Computed values

When KO$_{4}$H$_{4}$F (Pbca) is calculated with r2SCAN, the electric field gradient V$_{zz}$ at K is 0.75 ×10²¹ V/m², the η$_{Q}$(K) is 0.40, the magnitude of the K quadrupole coupling constant is 1.10 MHz, the K NQR frequency ν$_{NQR}$ (highest line) is 0.564 MHz, the electric field gradient V$_{zz}$ at F is -4.34 ×10²¹ V/m² and the η$_{Q}$(F) is 0.85.